DFT results

| Formula | Symmetry | System | Method | Mean transverse strain [%] |
|---|---|---|---|---|
| Mn6ZnGeC2 | P4/mmm, tetragonal | +0.5% uniaxial strain along [001] | DFT (LDA) | -0.089 |
| PbCdF4 | P4/mmm, tetragonal | -1.5% uniaxial strain along [110] | DFT-PBE | 0.427 |
| HfZr2N3 | P-3m1, trigonal | +2.4% uniaxial strain along [11-20] | DFT-r2SCAN | -0.651 |
| Ga2AlN3 | P3m1, trigonal | +1.2% uniaxial strain along [11-20] | DFT (LDA) | -0.301 |
| In2AlGaN4 | P3m1 | +0.8% uniaxial strain along [11-20] | DFT-PBEsol | -0.220 |
| Sn3STe2 | P-3m1, trigonal | -2% uniaxial strain along [0001] | DFT-PBEsol | 0.671 |
| TaNbCN | P3m1, trigonal | -2.4% uniaxial strain along [0001] | DFT-r2SCAN | 0.397 |
| Li3PS4 | I-42m, tetragonal | +2% uniaxial strain along [110] | DFT-PBEsol | -0.800 |
| TaW3S4Se4 | P3m1 | -1.5% uniaxial strain along [1-100] | PBE+D3(BJ) | 0.269 |
| MgCdS2 | P3m1 | -1% uniaxial strain along [1-100] | DFT-PBE | 0.344 |
| Mg2Cu | P6222 | +2% uniaxial strain along [1-100] | DFT-r2SCAN | -0.531 |
| ordered Hf0.5Zr0.5O2 | P-4m2, tetragonal | +2% uniaxial strain along [110] | DFT-PBE | -0.366 |
| wurtzite MgO | P63mc, hexagonal | +1.6% uniaxial strain along [0001] | DFT-PBEsol | -0.510 |
| Hf6CN5 | P-3m1 | -1% uniaxial strain along [1-100] | DFT-r2SCAN | 0.267 |
| InGa3Te4 | P3m1 | -2% uniaxial strain along [1-100] | PBE+D3(BJ) | 0.511 |
| Cd2Zn3SeTe4 | R3m, rhombohedral | -1.6% uniaxial strain along [1-100] | DFT-PBEsol | 0.501 |